{"compound": "hexagonal AlC3Mo2Nb2", "space_group": "P6_3/mmc", "system": "P-for-C substitution (next to 3 Mo and 3 Nb), 4.17% P", "method": "PBEsol", "average DOS within approximately ±0.4 eV of the Fermi level [states/eV per atom]": 0.484}
{"compound": "Sc6SnZn5", "system": "film, in (010) orientation,, about 7 Å thick ({110} on the underlying cubic axes), with Mg for the outermost Sc", "method": "PBEsol", "workfunction [eV]": 4.0}
{"compound": "cubic O4SiSn", "space_group": "F-43m", "method": "r2SCAN", "alloy formation enthalpy from the Fd-3m parent compounds SiO2 and SnO2 [meV per atom]": 17.57}
{"compound": "orthorhombic Ge7Se7SnTe", "space_group": "Pmm2", "system": "neutral Se-site vacancy (site 3 of 5), 32-atom cell", "method": "SOGGA", "M_tot per cell [Bohr magnetons]": 0.000, "largest local spin magnetic moment μ_spin [Bohr magnetons]": 0.000}
{"compound": "Nb2CoRh", "space_group": "C2/m", "method": "mBEEF", "average DOS within approximately ±0.4 eV of the Fermi level [states/eV per atom]": 0.970}
{"compound": "monoclinic AuCl4K5(100) surface", "space_group": "C2/m", "system": "12.9 Å film", "method": "PBEsol", "valence band maximum below the vacuum level [eV]": 3.8}
{"compound": "hexagonal STeW", "space_group": "P6_3mc", "system": "freestanding sheet, 1 layer", "method": "rev-vdW-DF2", "remark": "doubtful", "valence band maximum below the vacuum level [eV]": 4.6}
{"compound": "tetragonal HgPt(110) surface", "space_group": "P4/mmm", "system": "16.8 Å film", "method": "r²SCAN+rVV10", "remark": "doubtful", "workfunction [eV]": 4.8}
{"compound": "hexagonal Ba3Ca(11-20) surface", "space_group": "P-6m2", "system": "6.3 Å film", "method": "vdW-DF3-opt2", "remark": "doubtful: it includes the strain energy of another functional's geometry", "surface formation energy [J m⁻²]": 0.4}
{"compound": "trigonal Mo3S3Se5V", "space_group": "P3m1", "system": "Al-for-Mo substitution (site 1 of 3), 1 in 9", "method": "r2SCAN", "average DOS within approximately ±0.4 eV of the Fermi level [states/eV per atom]": 0.264, "spin polarisation near the Fermi level [%]": -9.70, "M_tot per cell [Bohr magnetons]": 5.577, "largest local spin magnetic moment μ_spin [Bohr magnetons]": 1.082}
{"compound": "cubic Co7Ir", "space_group": "Fm-3m", "system": "neutral Co-site vacancy (next to 12 Co), 32-atom cell", "method": "r2SCAN", "remark": "doubtful", "M_tot per cell [Bohr magnetons]": 54.95}
{"compound": "Mo7Ag", "space_group": "P4/mmm", "system": "neutral C interstitial, 32-atom cell", "method": "r2SCAN", "largest displacement of a host atom [Å]": 0.464}
{"compound": "orthorhombic Br2LiRb(100) surface", "space_group": "Immm", "system": "6.4 Å film", "method": "PBEsol", "E_vac − E_CBM [eV]": 2.0}
{"compound": "monoclinic CaCrF5", "space_group": "C2/m", "system": "Ni-for-Cr substitution (site 1 of 2), 1 in 4", "method": "PBEsol", "remark": "doubtful", "M_tot per cell [Bohr magnetons]": 0.400, "largest local spin magnetic moment μ_spin [Bohr magnetons]": 2.509}
{"compound": "orthorhombic AlMg2Pd5", "space_group": "Pbam", "method": "PBEsol", "θ_D from elastic constants [K]": 357.3}
{"compound": "monoclinic GeO8Sn3", "space_group": "Cm", "system": "neutral Ge-on-Sn antisite defect (site 3 of 3), 36-atom cell, from the pure elements", "method": "PBEsol", "defect formation energy [eV]": 0.2}
{"compound": "rhombohedral CCrTi", "space_group": "R3m", "system": "neutral native Cr interstitial, 36-atom cell", "method": "BLYP", "average DOS within approximately ±0.4 eV of the Fermi level [states/eV per atom]": 0.825}
{"compound": "Pt2Si", "space_group": "I4/mmm", "system": "Ca substituting for Pt, 1 in 16", "method": "mBEEF", "average DOS within approximately ±0.4 eV of the Fermi level [states/eV per atom]": 0.403}
{"compound": "orthorhombic Ag3PSe4(100) surface", "space_group": "Pmn2_1", "system": "11.8 Å film", "method": "HSE06", "valence band maximum below the vacuum level [eV]": 5.9}
{"compound": "monoclinic CdS2Te2Zn3", "space_group": "Pm", "system": "neutral native Cd interstitial, 32-atom cell, from the pure elements", "method": "AM05", "remark": "doubtful: it includes the strain energy of another functional's geometry", "defect formation energy [eV]": 2.2}
{"compound": "Nb2WMoSe8", "space_group": "P-6m2", "method": "GFN1-xTB (tight binding)", "remark": "doubtful: it relaxed to a cell whose proportions differ from the given one's by over 8%", "average DOS within approximately ±0.4 eV of the Fermi level [states/eV per atom]": 0.579}
{"compound": "triclinic AlBa2PSi", "space_group": "P-1", "system": "neutral P-on-Al antisite defect, 30-atom cell, from the pure elements", "method": "HSE06", "remark": "doubtful: it includes the strain energy of another functional's geometry", "defect formation energy [eV]": 0.2}
{"compound": "triclinic strontium metasilicate (SrSiO3)", "space_group": "P-1", "lab value": "SrSiO3 (C2/c): formation enthalpy -1633.9 kJ/mol (298 K)", "method": "HSE06", "remark": "doubtful: it includes the strain energy of another functional's geometry", "formation energy per atom [eV atom⁻¹]": -3.1}
{"compound": "Nb2O5", "space_group": "P-1", "system": "Sn substituting for Nb, 1 in 8", "method": "PBEsol", "remark": "doubtful: it relaxed to a cell whose proportions differ from the given one's by over 8%", "ΔE_sub [eV]": 5.8}